According to MS-B86bl, C₃H₄I₂O₂ (P2₁/c, #14) (pressure: 1 GPa) has a calculated band gap of 3.1 eV.
According to LDA (VWN), the Hf-Pd-In compound HfPd₂In (P4/mmm, #123) has a calculated band gap of 0.0 eV. Experiment gives HfPd2In (Heusler, Fm-3m) a band gap of 0 eV (a metal, no gap).
According to DFT-PBEsol, dry ice (carbon dioxide) (pressure: 2 GPa) has a calculated band gap of 7.0 eV.
According to PBEsol+DMFT, the Al-Mo-Cu compound Al₃Mo₂Cu (P4/mmm, #123) (biaxial ε_∥ = +1%, (001) plane) has a calculated band gap of 0.0 eV.
At the rVV10 level, C₈H₁₄O₆S₂ (P-1, #2) shows a calculated band gap of 4.4 eV.
At the hybrid DFT (HSE06) level, cesium mercury gallium fluoride (CsHgGaF₆) (P312, #149) shows a calculated band gap of 5.2 eV.
According to HISS, CsIBr (C2/m, #12) (ordering with C2/m symmetry, 100% of pairs unlike) has a calculated band gap of 3.3 eV.
According to hybrid DFT (HSE06), Y5BSe4 (I4/m) has a calculated band gap of 0.0 eV.